Computed values

According to r²SCAN+rVV10, C$_{7}$N$_{2}$S$_{2}$F$_{5}$ (space group C2/c) has a density ρ of 2.18 g/cc, an energy relative to competing phases of 347 meV atom⁻¹ and a cohesive energy of the solid of 5.09 eV/atom.
According to DFT (r2SCAN), MgPt$_{3}$B$_{2}$ (space group P6$_{2}$22) has a density ρ of 13.43 g/cc, an energy relative to competing phases of 85 meV atom⁻¹, a cohesive energy of the solid of 5.61 eV/atom and a total DOS at the Fermi energy of 0.13 per eV per atom.
At the r²SCAN+rVV10 level, Hf$_{4}$Te$_{3}$ (space group I4/mmm) shows a density ρ of 11.10 g/cc, a cohesive energy of the solid of 5.49 eV/atom and a total DOS at the Fermi energy of 0.668 per eV per atom.
At the r²SCAN+rVV10 level, In$_{3}$SbTe$_{2}$ (space group P3m1) shows a density ρ of 5.62 g/cc and a cohesive energy of the solid of 2.95 eV/atom.